First-principles data

When an antimony dopant on a selenium site in monoclinic Nb3 Se1 Te7 W1 in Cm, monoclinic (1/4 substitution) is calculated with rVV10, the average distance from the dopant site to its 3 nearest neighbors is 2.810 Å.

We ran rVV10 on Pt substituting for Se (site 2 of 2) in GaSe in P-6m2 (25% Pt) and found that its average distance from the dopant site to its 3 nearest neighbors is 2.511 Å and its volumetric strain based on volume per atom is -5.550 %.

When P substituting for O (site 2 of 3) in Mn4SnO8 in C2/m (1 in 16) is calculated with HSE06 (remark: not the ground state), the average distance from the dopant site to its 3 nearest neighbors is 2.211 Å and the volumetric strain based on volume per atom is -3.546 %.

When a boron dopant on an oxygen site (site 1 of 2) in rhombohedral Ni4 O8 Sr1 in R-3m, rhombohedral (1/16 substitution) is calculated with PBEsol (remark: doubtful), the average distance from the dopant site to its 3 nearest neighbors is 1.380 Å and the volumetric strain based on volume per atom is 3.460 %.

We ran HSE06 on a strontium dopant on a potassium site in rhombohedral K1 La2 O6 Ta1 in R3, rhombohedral (1/4 substitution) and found that its average distance from the dopant site to its 3 nearest neighbors is 2.491 Å.